* intermetallic Pd<sub>4</sub>NiCu<sub>3</sub> [P4/mmm], neutral antisite Cu on the Pd sublattice (Cu<sub>Pd</sub>), 32-atom cell, from the pure elements: DFT (r2SCAN) ΔE<sub>f</sub> 0.04 eV
* Pd2GeSi [P4mm], (110) surface, 9.6 Å film: DFT (r2SCAN) E<sub>vac</sub> − E<sub>F</sub> 4.70 eV
* Cd<sub>4</sub>SnGeO<sub>8</sub> [F-43m], neutral antisite Sn on the Ge sublattice (Sn<sub>Ge</sub>), 56-atom cell: DFT (r2SCAN) calculated largest energy gap near the Fermi level 1.019 eV, calculated E<sub>gap</sub> (HOMO-LUMO) 1.019 eV
* nickel selenide (NiSe) [P6<sub>3</sub>/m], (0001) facet, 3.7 Å film: GAM IP 4.99 eV
* Lu2Si2O7 [C2/m], S substituting for O (site 3 of 3), 1 in 28: MS1 (remark: doubtful: it includes the strain energy of another functional's geometry) energy of substitution 4.15 eV
* intermetallic Ca<sub>2</sub>Pd<sub>2</sub>Bi(100) surface [C2/c], 14.6 Å film: r2SCAN+SOC E<sub>vac</sub> − E<sub>F</sub> 2.89 eV
* AgRhF5 [C2/c]: PBEsol+DMFT largest local d moment surviving at long times in the paramagnet 0.004 μB, instantaneous d-shell moment (maximum over sites) 0.894 μB
* zirconium gallium nitride (Zr<sub>3</sub>GaN) [Cmcm], C-on-N substitution (C<sub>N</sub>), 1 in 6: r2SCAN+D3(BJ) density of states within about 0.4 eV of the Fermi energy 0.556 states/eV per atom